Simulation summary

formula & system & method & remark & electrons donated by the defect to the electrode (Bader) & net atomic charge of W from Bader analysis [e] \\
\hline
W on Zr's site in a stack of orthorhombic Hf0.5Zr0.5O2 between W(001) electrodes with 6.0 more O per nm² & distance 2.6 Å to the electrode's outermost atomic plane, interface 1, bonds to 7 O, 7.5×10¹³ cm⁻² & DFT-PBEsol & one site in one model & 0.23 & 2.33 \\